Calculated properties

| Crystal | Symmetry | Case | Functional | Remark | Result |
|---|---|---|---|---|---|
| orthorhombic RuW5Ti6 | Immm, No. 71 | - | DFT-PBEsol | - | formation energy from the elements -0.06 eV/atom |
| LiSbS | P21/m | - | vdW-DF2 | - | volume 25.8 Å³ per atom |
| monoclinic SnSiO3 | P2/c, No. 13 | - | DFT-r2SCAN | without LO-TO splitting | highest phonon wavenumber at q = 0 (without LO–TO splitting) 1149 cm-1 |
| rhombohedral CoV3Hf2 | R-3m, No. 166 | at a pressure of 15 GPa | DFT-PBEsol | - | volume 14.0 Å³ per atom |